Calculated properties

## ordered Na0.5Li0.5InTe2 (No. 82)
DFT (r2SCAN) results
remark: without LO-TO splitting
highest optical phonon frequency at Γ: 263 cm-1

## As2 La1 Pd2 Sr1 (No. 164)
DFT (r2SCAN) results
density of electronic states g(E) within roughly 0.2 eV on either side of the Fermi level: 0.238 states/eV per atom
orientationally averaged unscreened plasma frequency: 3.554 eV
Drude plasma frequency for light polarized in the basal plane: 4.337 eV
c-axis Drude plasma frequency: 0.523 eV
bulk resistivity × MFP, directional mean: 27.17 10⁻¹⁶ Ω m²
in-plane ρ0 × λ (⊥ c): 18.24 10⁻¹⁶ Ω m²

## Hf1 P6 Y3 Zr2 (No. 12)
vdW-DF-cx results
remark: doubtful: it includes the strain energy of another functional's geometry
E_form: -1.57 eV/atom

## MgPtCuGa (F-43m)
DFT (r2SCAN) results
cell volume per atom: 14.5 Å³ per atom

## Ba3 Cu2 Mg2 P4 (No. 164)
DFT (r2SCAN) results
remark: without LO-TO splitting
highest optical phonon frequency at Γ: 346 cm-1

## Ca1 In3 Zn1 (No. 107)
SevenNet-0 (machine-learned potential) results
bulk elastic modulus: 38 GPa

## Ga1 O4 Sb1 (No. 13)
hybrid DFT (HSE06) results
remark: without LO-TO splitting
highest optical phonon frequency at Γ: 797 cm-1

## Al4 Co1 Ir1 Ni2 (No. 47)
DFT (r2SCAN) results
crystal density: 8.169 g/cm3
mean distance to the closest neighbouring atom: 2.482 angstrom
length of lattice vector a: 2.899 angstrom
lattice constant b: 5.771 angstrom
lattice parameter c: 5.790 angstrom
mean Ir-site bond distance (CN = 14): 2.699 angstrom

## HfTiO4 (I41md), +2.4% uniaxial strain along [001]
DFT (PBEsol) results
theoretical smallest direct gap: 2.476 eV

## Ge1 S4 Sc2 (No. 166)
MACE-MPA-0+D3(BJ) (machine-learned potential) results
lowest optical-branch frequency at the BZ center (negative for an imaginary mode): 23.44 cm-1

## cubic double perovskite Ba2ZnWO6
hybrid DFT (HSE06) results
theoretical VBM–CBM gap: 4.59 eV

## InAl2NAs2 (Imm2)
SOGGA results
theoretical VBM–CBM gap: 0.00 eV